compound & system & functional & remark & result \\
\hline
BP (F-43m) with a substitutional oxygen concentration of 2.7×10²¹ cm⁻³ (6.25% of the phosphorus sublattice) & periodic array of neutral dopants, at the undoped r2SCAN lattice, site symmetry 3m, no spin-orbit coupling & LAK on r2SCAN geometries & not checked against measurements & O character at the bottom of the conduction band 4.1 %; conduction band edge spin splitting (minority minus majority) -0.339 eV \\
the aqueous reaction HF + SiH2(NH2)2 → SiHF(NH2)2 + H2 & undissociated molecules at 1 mol/L in pure water, no explicit solvent & PBE0-D3(BJ)/SMD//B3LYP-D4 & checked against only a few measurements; the continuum hydrates HF too weakly & Gibbs free energy change for the reaction at 25 °C -122.5 kJ mol⁻¹ \\
gaseous Sn(NMe2)3 & name: tris(dimethylamido)tin & binary-encounter-Bethe (BEB) theory on G0W0 levels//ωB97X-D3(BJ) & not checked against measurements & 8 eV total electron ionisation (EI) cross-section 0.195 Å²; 10 eV total electron ionisation (EI) cross-section 1.35 Å²; 12 eV total electron ionisation (EI) cross-section 2.83 Å²; 15 eV total electron ionisation (EI) cross-section 5.91 Å²; 20 eV total electron ionisation (EI) cross-section 12.8 Å²; 30 eV total electron ionisation (EI) cross-section 22.5 Å² \\
O/Cl-Ge(111) (one Cl atop every surface Ge, 21.7 O per nm²) & 1.25 nm² cell & r2SCAN+rVV10 & a rebuilt layer, which a real surface needn't reach & number of severed backbonds in the slab cell 28 \\
amorphous In-Zn-O with In:Zn = 1:1 & nearest metal to an H on metal at an O vacancy holding two H (charge 0) & HSE06 on r2SCAN geometries & such values missed their lab check, which had only other elements; a learned potential made the glass; some sites aren't minima in HSE06; some sites include a lasting rearrangement of the glass & ¹¹⁵In C_Q magnitude (mean of 8 In sites) 261 MHz; magnitude of the ¹¹⁵In NQCC C_Q, lowest of 8 In-occupied sites 108 MHz; ¹¹⁵In C_Q magnitude (max. of 8 In sites) 413 MHz; standard deviation (1σ) of the magnitude of the ¹¹⁵In quadrupolar coupling constant C_Q over 8 In sites 94 MHz \\
amorphous GeO2 & one H2 molecule, at one cell's bottleneck, in a ring of 9 Ge and 9 O atoms, centred 2 Å from the nearest atom of the undisturbed glass, closest contact H to O 2.09 Å & r2SCAN+rVV10 & not checked against measurements; a learned potential made the glass & overall permeation barrier along the optimal minimum-energy path (MEP) through the glass, referenced to the isolated gas species 0.54 eV; activation energy for diffusion, from the most stable site to the top of the easiest path through the glass 0.69 eV; ZPE correction to the permeation barrier 0.15 eV \\
amorphous phase of InGaZnO4 (270 K/ps quench) & O atom (neighbours In at 2.06 Å (which has 4 O), In at 2.09 Å (6 O), Zn at 2.14 Å (5 O); 3.47 Å from the defect) at an O vacancy with one H 3.0 Å away (charge 0; as H on metal; the missing O was bonded to 1 In, 1 Ga and 1 Zn; the metals nearest to the vacant site are Zn at 1.7 Å, In at 2.1 Å, Ga at 2.5 Å, Zn at 3.2 Å and Zn at 3.5 Å) & LAK on r2SCAN geometries & not checked against measurements; a learned potential made the glass; this form is never the stable one in HSE06 & isotropic ¹⁷O hyperfine constant a_iso -69.0 MHz; ¹⁷O HFC tensor principal value of least magnitude -48.0 MHz; ¹⁷O hyperfine principal value (intermediate in magnitude) -49.0 MHz; largest-magnitude principal value of the ¹⁷O hyperfine tensor -110 MHz \\
gas-phase abstraction Co(EtCp)2 + H → Co(cyclo[C(CHCH3)CHCHCHCH])(EtCp) + H2 & - & ωB97X-D3(BJ) & - & reaction entropy ΔSr (298 K, 1 bar) 32.0 J/(mol K); ZPE contribution to the enthalpy of reaction -7.3 kJ mol⁻¹ \\
one S atom on free-standing monolayer h-BN with a six-atom hole (one ring) & where it lands & HSE06-D3(BJ) on r2SCAN+rVV10 geometries & - & computed E_LUMO − E_HOMO at Γ (66 sheet atoms per periodic cell) 3.27 eV \\
gas-phase dissociative ionization e⁻ + Ti(SiMe3)(OMe)3 → Ti(OMe)3 + SiMe3⁺ + 2 e⁻ & - & ωB97M-V//ωB97X-D3(BJ) & not checked against measurements & thermochemical threshold at 0 K 8.03 eV \\
O-site N near the a-Al2O3/a-InGaZnO4 interface & 0.6 Å into the amorphous InGaZnO4 from interface 2, at a site bonded to 1 Al + 1 Ga + 1 In & HISS & one site in one model; includes a wider rearrangement of the stack; not converged with the cell's size; an unsure charge correction; the same calculation in HSE06 missed its lab check & effective Hubbard correlation energy U of the defect at charge +2 -0.66 eV; effective Hubbard correlation energy U of the defect at charge +1 1.15 eV \\
hydroxylated α-Al2O3(0001), with 15.3 bridging OH per nm² & Cl atom (bonded to Al; accepting an H bond from O; Cl-Al 2.19 Å; one of 3 alike) of intact adsorbed Al2Cl6, coverage 0.73 per nm² & r2SCAN+rVV10 & partly dissociated, with a bond stretched by over 18% & accepted H-bond length (H···acceptor, O donor) 2.28 Å; z − z(top heavy atom of the adsorbate-free surface) 2.6 Å \\